## cubic Cs2TaI6 (Fm-3m), sulfur on the iodine site, 1 of 24 replaced
DFT (PBEsol) results
density of electronic states g(E) within roughly 0.4 eV on either side of the Fermi level: 0.621 states/eV per atom

## tetragonal Ta7W (P-4m2)
EAM (force field) results
bulk modulus B: 183 GPa